Ba5In3Ga2Sn (No. 187)
functional: r2SCAN
Ba 5d partial density of states at the Fermi level per eV per Ba atom: 0.24
In 5s partial density of states at the Fermi level per eV per In atom: 0.017
In 5p partial density of states at the Fermi level per eV per In atom: 0.20
Ga 4s partial density of states at the Fermi level per eV per Ga atom: 0.022
Ga 4p partial density of states at the Fermi level per eV per Ga atom: 0.35
Sn 5s partial density of states at the Fermi level per eV per Sn atom: 0.003

MgSn4Te5 (No. 166)
functional: r2SCAN+rVV10
Sn 5s partial density of states at the Fermi level per eV per Sn atom: 0.00
Sn 5p partial density of states at the Fermi level per eV per Sn atom: 0.003
Te 5s partial density of states at the Fermi level per eV per Te atom: 0.00
Te 5p partial density of states at the Fermi level per eV per Te atom: 0.00

V5Fe6Zn (Immm)
functional: r2SCAN
V 3d partial density of states at the Fermi level per eV per V atom: 0.74
Fe 3d partial density of states at the Fermi level per eV per Fe atom: 0.94
Zn 3d partial density of states at the Fermi level per eV per Zn atom: 0.027

La5Co2Te2 (No. 63)
functional: r2SCAN+rVV10
La 5d partial density of states at the Fermi level per eV per La atom: 0.72
La 4f partial density of states at the Fermi level per eV per La atom: 0.069
Co 3d partial density of states at the Fermi level per eV per Co atom: 0.39
Te 5s partial density of states at the Fermi level per eV per Te atom: 0.008
Te 5p partial density of states at the Fermi level per eV per Te atom: 0.062

Fe3CuAl4 (No. 123)
functional: r2SCAN
Fe 3d partial density of states at the Fermi level per eV per Fe atom: 0.92
Cu 3d partial density of states at the Fermi level per eV per Cu atom: 0.069
Al 3p partial density of states at the Fermi level per eV per Al atom: 0.14

SrIr2GeSi (I4mm)
functional: r2SCAN
Sr 4d partial density of states at the Fermi level per eV per Sr atom: 0.20
Ir 5d partial density of states at the Fermi level per eV per Ir atom: 0.21
Ge 4s partial density of states at the Fermi level per eV per Ge atom: 0.027
Ge 4p partial density of states at the Fermi level per eV per Ge atom: 0.19
Si 3p partial density of states at the Fermi level per eV per Si atom: 0.14

Pd2PtAgB (No. 123)
functional: r2SCAN
Pd 4d partial density of states at the Fermi level per eV per Pd atom: 0.085
Pt 5d partial density of states at the Fermi level per eV per Pt atom: 0.076
Ag 4d partial density of states at the Fermi level per eV per Ag atom: 0.011
B 2p partial density of states at the Fermi level per eV per B atom: 0.089

Y2Au4Al (R-3m)
functional: r2SCAN
Y 4d partial density of states at the Fermi level per eV per Y atom: 0.72
Au 5d partial density of states at the Fermi level per eV per Au atom: 0.060
Al 3p partial density of states at the Fermi level per eV per Al atom: 0.42